Simulation summary

Ba3C6NF2 in R3m by DFT (r2SCAN) → density 4.55 g/cm³, formation energy with respect to competing phases 77 meV/atom, crystal binding energy relative to isolated atoms 6.07 eV atom⁻¹, Fermi-level density of states 0.18 per eV per atom
Cu3MoO6 in Pa-3, no. 205, double counting: following, kelvin: 600 by r2SCAN+DMFT at 600 K, paramagnetic → largest persistent on-site moment along one axis in the paramagnetic DMFT solution 0.85 Bohr magnetons, maximum instantaneous local moment along a single axis (DMFT) 0.94 Bohr magnetons
Ni2Al2Ge2O9 in P-3c1, no. 165, (11-22) surface by r2SCAN+U → surface energy σ 1.7 J m⁻²
CaLaAgSeS2 in Pnma, no. 62, (001) surface by DFT (r2SCAN) → VBM depth below vacuum 4.4 eV
Sc5Pt2Au3PbSn2Bi2 in Imm2, no. 44 by hybrid DFT (HSE06) → E_f -0.9 eV atom⁻¹
NbV3O10 in P21, no. 4 by r2SCAN+U → density 3.12 g/cm³, formation energy with respect to competing phases 21 meV/atom
Na2N in I4/mmm, no. 139 by rev-vdW-DF2 → total magnetic moment per atom 0.0 Bohr magnetons per atom
Cd4TeSeS2 in I-42m, no. 121 by r2SCAN+rVV10 → K_0 55 GPa
zirconium orthosilicate in I41/amd, no. 141, temperature: 300 by hybrid DFT (HSE06) → lattice part of the thermal conductivity parallel to c at 300 K (Boltzmann transport theory, HSE06 hybrid DFT) 23.76 W m-1 K-1 [expt.: thermal conductivity = 4.05 W/(m K) (zircon, single crystal, along c, 311 K, natural mineral, high vacuum apparatus)]
Ba2GaBi2P2 in Cccm, no. 66 by DFT (r2SCAN) → smallest eigenvalue of the plasma frequency tensor 0.77 eV, ratio of the two largest principal plasma energies (smaller/larger) 0.88, solar absorptance of a flat surface 47 %, T_vis (daylight, 200 nm thick film) 5 %, plasmonic quality factor −ε_1/ε_2 at 555 nm 0.00, R(555 nm) 30 %
ZnSi3ON4 in Cc, no. 9 by DFT (r2SCAN) → density 3.75 g/cm³, formation energy with respect to competing phases 132 meV/atom, crystal binding energy relative to isolated atoms 5.48 eV atom⁻¹
Sr3(BO3)P in P63/mmc, no. 194 by DFT (r2SCAN) → shear modulus 41 GPa, Young's modulus (Y) 101 GPa
MgBeSiO4 in R3, no. 146 by r2SCAN, at 300 K with vibrations → r2SCAN volume at 300 K including vibrational effects 10.55 Å3/atom
LaAsF in Cmce, no. 64 by DFT (r2SCAN) → E_f -2.6 eV atom⁻¹
SrLa4Pb2GeBi in C2/m, no. 12, (111) surface by DFT (r2SCAN) → surface energy σ 0.8 J m⁻²
Sr4La4Al6WSiO24 in P4mm by DFT (r2SCAN) → shear modulus 129 GPa, Young's modulus (Y) 318 GPa
TlAgSc2Te4 in Cmcm, no. 63 by hybrid DFT (HSE06) → volume 29 Å3/atom
HfGe2N4 in P-3m1, no. 164 by r2SCAN+rVV10 → shear modulus 93 GPa, Young's modulus (Y) 223 GPa
AcTe in Pm-3m, no. 221 by DFT (r2SCAN) → K_0 53 GPa
Cu6Zn6Al in Fmm2, no. 42 by r2SCAN, from the Fermi surface → directionally averaged Drude plasma energy 5.37 eV
RbBaSnNbO6 in P4/nmm, no. 129 by DD-r2SCANH with spin-orbit coupling → theoretical energy band gap 5.5 eV
Li10Bi4Te3 in P4/mmm, no. 123 by r2SCAN+rVV10 → volume 24 Å3/atom
Ta4PtP in P4/mcc, no. 124, (111) surface by DFT (r2SCAN) → surface energy σ 2.4 J m⁻²
ScTiS3 in R-3 by DFT (r2SCAN) → density 3.11 g/cm³, formation energy with respect to competing phases 40 meV/atom, crystal binding energy relative to isolated atoms 5.39 eV atom⁻¹